{"formula": "Tl2CuRhBr6", "sg": "R-3", "xc": "r2SCAN+rVV10", "ΔEf [eV atom⁻¹]": -0.65}